PBEsol run on NdVO3 [Pm-3m] finished: electronic DOS in a window of about ±0.2 eV centered on the Fermi energy = 1.520 states/eV per atom, near-E_F spin polarization = 73.94 %
r²SCAN run on orthorhombic Pd₃S [Cmcm], +3% [100] uniaxial strain, lateral dimensions fixed finished: electronic DOS in a window of about ±0.2 eV centered on the Fermi energy = 0.377 states/eV per atom, strain energy = 9.576 meV per atom, uniaxial stress (+ tensile, − compressive) = 6.063 GPa